1. interstitial O near the interface of Al2O3 on cation-terminated In0.5Ga0.5As(001), 6.0 Å into the In0.5Ga0.5As from interface 2, the lower cation-terminated (001) face of In0.5Ga0.5As against Al2O3, bonded to 1 As + 1 Ga + 1 In at charge +2, bonded to 2 Ga + 2 In at charge -2: r2SCAN (remark: one site in one model; one charge is only metastable; its depth differs with its charge; the same calculation in HSE06 missed its lab check) +2/+1 trap level above the In0.5Ga0.5As valence band edge -0.09 eV, +2/0 trap level above the In0.5Ga0.5As valence band edge -0.19 eV, +1/0 trap level above the In0.5Ga0.5As valence band edge -0.30 eV, 0/-2 trap level above the In0.5Ga0.5As valence band edge 0.76 eV